Calculated properties

- dissociative electron attachment to gas-phase AlClBr2 yielding Br⁻ and AlClBr: B2GP-PLYP-D3(BJ)//ωB97X-D3(BJ) (remark: not checked against measurements) thermochemical threshold energy at 0 K 0.93 eV
- wurtzite-type AlN with yttrium substituted on 16.7% of the cation sites, (0001) film at +2% biaxial strain, one quasi-random Al40Y8N48 cell: GGA-PBEsol (remark: not checked against measurements) lattice constant a 3.295 Å, lattice constant c 4.981 Å
- gaseous W(N2), name: (dinitrogen)tungsten: B2GP-PLYP-D3(BJ)//ωB97X-D3(BJ) (remark: a ground state's spin is unsure) electronic energy of the septet relative to the quintet 0.21 eV
- gas-phase dissociative electron attachment e⁻ + Mo(NtBu)2 → Mo(NtBu)⁻ + NtBu: B2GP-PLYP-D3(BJ)//ωB97X-D3(BJ) (remark: not checked against measurements; a ground state's spin is unsure; spin-contaminated) thermochemical threshold energy at 0 K 4.50 eV
- an adlayer of C6H6 on Mo(110), 1.75 nm² cell: RPBE//rev-vdW-DF2 (remark: not checked against measurements; at best metastable in rev-vdW-DF2; a forced packing, past saturation) mean adsorption energy per adsorbate (negative if bound) (3.4 per nm²) 0.45 eV
- Y/Mo co-substituted Pca2₁ ZrO2 (Y on 12.5% of cation sites, Mo on 6.25% of cation sites), stress-free, one quasi-random Zr26Y4Mo2O64 cell: r²SCAN (remark: not checked against measurements) mean optical permittivity 5.06
- monoclinic ZrO2, S substitutional on O, on the O site with 3 Zr neighbours at a mean 2.09 Å, net spin 1 μB at charge +1 and 0 μB at charge 0: HISS (remark: it has rearranged away from the named sites; one charge is never the lowest (negative U); the host also self-traps holes; such values missed their lab check) vertical emission energy if radiative (hole capture at charge 0) 0.94 eV, vertical photoionization energy (hole release from charge +1) 3.64 eV
- amorphous In-Zn oxide (In:Zn = 1:5), In atom (bonded to 6 O; 3.94 Å from the defect) at interstitial H (charge -1; as H on metal; nearest metals Zn at 1.7 Å, Zn at 1.7 Å, In at 2.7 Å, In at 3.0 Å and Zn at 3.0 Å): r²SCAN (remark: not checked against measurements; a learned potential made the glass; usually not the lowest form at this charge; without the cell's charged background, about 0.2 eV higher per unit of positive charge; with the core hole its sign may differ) initial-state In 1s binding-energy shift (relative to its element's mean in the defect-free film) -0.07 eV, initial-state In 1s binding-energy shift (relative to the same atom without the defect) -0.14 eV